DFT results

In3 Sb3 Zr10 (P-62m) by r²SCAN → reflectance at a wavelength of 450 nm 43 %, reflectance at a wavelength of 550 nm 55 %, reflectance at a wavelength of 633 nm 54 %, reflectance at a wavelength of 650 nm 54 %